Simulation summary

According to optB88-vdW, rhombohedral BiAlO3 (R3c) (remark: doubtful: it includes the strain energy of another functional's geometry) has an enthalpy of formation of -2.32 eV atom⁻¹. According to revPBE, Hg replacing Al (Hg_Al) in rhombohedral ordered InGa0.5Al0.5O3 (R3, rhombohedral) (site fraction 1/4) has a calculated widest DOS gap near the Fermi level EF of 0.947 eV and a calculated HOMO-LUMO gap of 0.000 eV. According to MACE-MPA-0 (machine-learned potential), the neutral S vacancy (V_S) (site 5 of 8) in trigonal NbW2MoS8 (niobium tungsten molybdenum sulfide) (P3m1, trigonal) (36 atoms per supercell, pure elements as reference) (remark: doubtful: it includes the strain energy of another functional's geometry) has an E_form of 2.43 eV. At the SCAN level, the neutral Ta vacancy (V_Ta) in alumotantite (AlTaO4) (48 atoms per supercell, pure elements as reference) (remark: doubtful: it includes the strain energy of another functional's geometry) shows an E_form of 17.82 eV. According to DFT (PBE), the (100) surface of Al3P2As (I-4m2) (9.9 Å film) has a calculated min. direct gap of 1.146 eV. At the AM05 level, Cd replacing Ga (Cd_Ga) (4-fold site) in monoclinic GaAlO3 (gallium aluminum oxide) (Cm, monoclinic) (site fraction 1/6) (remark: doubtful: it includes the strain energy of another functional's geometry) shows an energy of substitution of 4.94 eV. According to optB88-vdW, Ga substituting for Si in HfSiC2 (R3m) (1 in 7) has a calculated widest DOS gap near the Fermi level EF of 1.359 eV and a calculated HOMO-LUMO gap of 0.000 eV. At the DFT (PBE) level, CdAlInO4 (Imma) shows a mean atomic volume of 12.6 Å3/atom.